the gas-phase reaction AlCl2(OEt) → AlHCl2 + MeCHO
functional: ωB97M(2)//PBE0-D3(BJ)
remark: not checked against measurements; the saddle lies below the separated products
single-step enthalpy barrier at 298 K: 145.8 kJ/mol

β-Si3N4(0001) with 6.0 OH and 6.0 NH per nm², carrying the product of O-H* + MoO2Br2 → O-MoO2Br* + HBr, H2 adsorbed, 1.50 nm² cell, gas at 10 Pa
functional: transition-state theory on optB88-vdW//r2SCAN+rVV10
remark: not checked against measurements; the reference surface relaxed to a lower form; the slab has a lower form
log10(equilibrium coverage) of the molecularly adsorbed species at 250 °C, as a fraction of sites and with reactions neglected: -7.9

amorphous InGaZnO4 surface with OH at an areal density of 6.9 nm⁻², C atom (in C2H5; bonded to 2 H and C, and to Ga of the surface) of reacted AlEt3 (split into C4H10Al (on O) and C2H5 (on Ga)), coverage 0.86 per nm²
functional: r2SCAN on r2SCAN+rVV10 geometries
remark: one small patch, and a learned potential made the glass; the surface is metastable, as it has a lower form; other products may be lower
initial-state Bader charge of C (no core hole): -0.35 e
Bader charge on core-ionised C, counting the hole's positive charge: -1.17 e
gain in QTAIM electron population of the adsorbate due to the core hole (exaggerates the charge transfer): 0.38

the reaction CH2NC(CH3)NC* → CHNC(CH3)NC* + H* on Ni(111)
functional: RPBE//rev-vdW-DF2
reaction barrier measured from the adsorbed reactant: 0.67 eV

(101)-oriented alpha-cristobalite SiO2 with a silanol number of 4.9 OH/nm2 (all single silanols), reaction O-H* + Si2H6 → O-SiH2(SiH3)* + H2 (first ligand exchange), 1.63 nm² cell
functional: r2SCAN+rVV10
remark: not checked against measurements
reactant adsorption energy (negative if bound): -0.35 eV
reaction energy from separated reactants to separated products: -0.93 eV
energy of the adsorbed products relative to the separated reactants, prior to desorption: -0.99 eV
energy of desorption of the volatile reaction product: 0.06 eV

amorphous indium gallium zinc oxide with an atomic ratio of In:Ga:Zn = 5:1:6, O atom (bonded to 1 Ga and 3 Zn; 2.60 Å from the defect) at interstitial H (charge -1; as a hydroxyl; nearest metals Zn at 2.5 Å, In at 2.6 Å, In at 2.6 Å, Ga at 2.7 Å and Zn at 2.9 Å)
functional: HSE06 on r2SCAN geometries
remark: such values missed their lab check; a learned potential made the glass; it may ionize in a larger cell; metals trap two of the electrons, and in HSE06 such forms are almost never as stable as charge +1
C_Q(¹⁷O): -2.80 MHz

the second intermediate in the aqueous cleavage of the Sc-O bond of Sc(OH)2(H2O)-OSc(OH)2(H2O) (a cluster model of Sc2O3) by HF, 3 further explicit waters, etchant at 1 mol/L, a path on which the metal first binds the new group; at this point: with the bond whole and a new group other than water on the metal
functional: ωB97M-V/SMD//B3LYP-D4
Sc(central)–O(leaving) Wiberg index: 0.20
central Sc atomic charge (IAO): 1.41 e
IAO partial charge of the leaving oxygen atom: -0.69 e
Wiberg bond order of the new Sc–F bond: 0.64

rock-salt zirconium nitride, indium substitutional on zirconium (InZr)
functional: RPBE
remark: not checked against measurements
V_rel: 2.6 Å3
slope of the defect formation energy versus biaxial strain in the (001) plane (tensile positive): -60 meV/%
dE_f/dε (uniaxial stress ∥ [100], tensile ε > 0): -25 meV/%

gaseous GeMe3(iPr), name: isopropyltrimethylgermane
functional: ωB97M-V without VV10//ωB97X-D3(BJ)
magnitude of the dipole moment: 0.13 D

hfac* + HCOOH* → Hhfac* + HCOO* on Rh(211), Hhfac: hexafluoroacetylacetone (enol), hfac: hexafluoroacetylacetonate
functional: rev-vdW-DF2
remark: this method missed its lab check
activation barrier with respect to the separately adsorbed reactants: 0.12 eV

a single Ag adatom on bare θ-TaN(0001), ending in Ta
functional: rev-vdW-DF2
remark: the same calculation in r2SCAN+rVV10 missed its lab check on barriers
hopping diffusion barrier E_hop along the lowest-barrier direction: 0.148 eV

amorphous ternary oxide containing indium and gallium in a mole ratio of 1 to 1, O atom (bonded to 1 In and 2 Ga; 2.81 Å from the defect) at an O vacancy (charge +2; the missing O was bonded to 2 In and 1 Ga; nearest metals In at 2.1 Å, In at 2.4 Å, Ga at 2.6 Å, Ga at 3.6 Å and In at 3.7 Å)
functional: r2SCAN
remark: such values missed their lab check; a learned potential made the glass; includes a lasting rearrangement of the glass
C_Q(¹⁷O): 6.39 MHz
quadrupolar asymmetry parameter ηQ: 0.39

gas-phase reaction MoOF4 + Si(NH2)(OSiH3)3 → MoO(NH2)F3 + SiF(OSiH3)3, second reactant: a molecular model of an amino group on oxide; surface modeled: silicon oxynitride
functional: transition-state theory with Eckart tunneling on ωB97M-V//ωB97X-D3(BJ)
remark: not checked against measurements; overstated, as the saddle lies below the reactants
log10 of the high-pressure-limit rate constant (cm³ molecule⁻¹ s⁻¹) at 100 °C: -15.7
log10 of the high-pressure-limit rate constant (cm³ molecule⁻¹ s⁻¹) at 200 °C: -16.1
log10 of the high-pressure-limit rate constant (cm³ molecule⁻¹ s⁻¹) at 300 °C: -16.3
log10 of the high-pressure-limit rate constant (cm³ molecule⁻¹ s⁻¹) at 400 °C: -16.4

SiMeCl3 adsorbed on amorphous Al2O3 with 7.2 OH per nm², coverage 0.90 per nm², intact
functional: RPBE-D3//r2SCAN+rVV10
remark: not checked against measurements; one small patch, and a learned potential made the glass; the surface is metastable, as it has a lower form; at best metastable, as a reacted form is lower in r2SCAN+rVV10; a bond of the surface opens
adsorbate binding energy Eb (more negative = stronger binding): -0.52 eV

the gas-phase dissociation GeS2⁻ → GeS + S⁻
functional: ωB97M-V//ωB97X-D3(BJ)
remark: not checked against measurements
0 K dissociation energy: 2.49 eV

amorphous indium gallium zinc oxide with an atomic ratio of In:Ga:Zn = 3:1:1, Zn atom (with a share of the trapped electrons; neighbours O at 1.95, 1.99 and 2.11 Å; nearest metal Ga at 2.34 Å; 3.88 Å from the defect) at interstitial H (charge -1; as a hydroxyl; nearest metals Zn at 2.3 Å, Zn at 2.4 Å, Ga at 2.5 Å, Ga at 2.6 Å and In at 2.6 Å)
functional: r2SCAN
remark: not checked against measurements; a learned potential made the glass; it may ionize in a larger cell; metals trap two of the electrons, and in HSE06 such forms are almost never as stable as charge +1; without the cell's charged background, about 0.2 eV higher per unit of positive charge; with the core hole its sign may differ
Zn 1s XPS binding energy shift (initial-state approximation) referenced to the mean of all Zn sites in the defect-free film: 0.59 eV
initial-state Zn 1s core-level binding energy shift relative to the same atom in the defect-free structure: 0.43 eV

isolated neutral Sc–Hg atom pair, lowest electronic state found, spin-unrestricted
functional: scalar-relativistic r2SCAN
⟨S²⟩ at 0.3 Å: 3.76
⟨S²⟩ at 0.35 Å: 0.75
⟨S²⟩ at 0.4 Å: 0.76
⟨S²⟩ at 0.45 Å: 0.77
⟨S²⟩ at 0.5 Å: 3.76
⟨S²⟩ at 0.6 Å: 8.75

rutile TiO2 with 1 Sn for Ti in 8 formula units, (110) film clamped to the lattice of IrO2, space group P1, the ideal rutile cell's axes a ≤ b
functional: r2SCAN+rVV10
remark: not checked against measurements; undoped rutile TiO2 comes out much too soft; includes local shifts around the defects
average a-axis polar displacement of titanium atoms: 0.017 angstrom
mean Ti polar displacement along the b axis: 0.012 angstrom
mean Ti polar displacement ⟨uc⟩: 0.080 angstrom

a free-standing (010) film of 6 cation layers cut from polar orthorhombic (Pca21) Hf0.5Zr0.5O2, polar axis c, Hf and Zr in alternate planes, with 3 H2O taken up on each face per 27 Å² cell
functional: r2SCAN+rVV10
remark: not checked against measurements
longitudinal surface stress along the 5.06 Å edge of the surface cell (negative if compressive): -0.79 N/m
surface stress ⊥ 5.06 Å cell edge (+ tensile, − compressive): -0.46 N/m
magnitude of the surface shear stress along the 5.06 Å cell edge: 0.44 N/m

the reaction SiCl3I* → SiCl3* + I* on Si-terminated tetragonal MoSi2(112)
functional: RPBE//rev-vdW-DF2
remark: not checked against measurements
reaction energy E_rxn, non-interacting separate adsorbates: -1.53 eV

(010)-oriented monoclinic HfO2 between two (001)-oriented TiN electrodes, N atom (bonded to 4 Ti at 1.95 to 2.12 Å; 2.2 Å from the defect's centre; in the electrode's outer plane) at a Ti vacancy (in the electrode's outer plane) in a stack
functional: LAK ΔSCF on r2SCAN geometries
remark: atoms' shifts narrowly missed their lab check; one small model of the interface; the stack has a lower, rebuilt form
N 1s BE shift vs. the same atom without the defect: -0.68 eV

amorphous HfO2 with 6.7 OH per nm², 1-hexene adsorbed, 1.19 nm² cell
functional: transition-state theory on r2SCAN+rVV10
remark: not checked against measurements; one patch of a glass that a learned potential made
Arrhenius activation energy for molecular desorption (250 °C): 0.77 eV
lg(A/s⁻¹) for desorption of the undissociated molecule, T = 250 °C: 16.9
log10 of the first-order rate constant for molecular desorption in s⁻¹ at 150 °C: 7.8
log10 of the first-order rate constant for molecular desorption in s⁻¹ at 250 °C: 9.5
log10 of the first-order rate constant for molecular desorption in s⁻¹ at 350 °C: 10.7
log10 of the first-order rate constant for molecular desorption in s⁻¹ at 450 °C: 11.5

[Ga(C2H4NO2)(H2O)4]²⁺ in aqueous solution, octahedral, singlet, ligand bound by 1 O on N and 1 carbonyl O, protonated at amide N; ligand, in any protonation state: acetohydroxamate
functional: ωB97M-V/SMD//B3LYP-D4 with no outer waters
Ga partial atomic charge (IAO): 1.37 e
intrinsic atomic orbital charge on the acetohydroxamate ligand: -0.32 e
average intrinsic atomic orbital (IAO) charge per coordinated water molecule: 0.24 e
max q_IAO(H): 0.457 e

amorphous indium gallium zinc oxide with an atomic ratio of In:Ga:Zn = 5:1:3, O atom (of a hydroxyl; neighbours In at 2.19 Å (which has 6 O), In at 2.21 Å (6 O), In at 2.44 Å (6 O); H at 0.966 Å; 0.97 Å from the defect) at interstitial H (charge +1; as a hydroxyl; nearest metals Zn at 2.3 Å, In at 2.6 Å, In at 2.7 Å, In at 2.7 Å and Zn at 3.0 Å), 1 eV broadening, energy scale calibrated to ZnO's measured peak
functional: r2SCAN with a full core hole
remark: not checked against measurements; a learned potential made the glass
O K-edge XAS peak cross-section (1st of 3 peaks): 1.45 Mb
σ_abs at O K-edge peak 2 of 3: 0.75 Mb
σ_abs at the 3rd of 3 O K-edge peaks: 0.64 Mb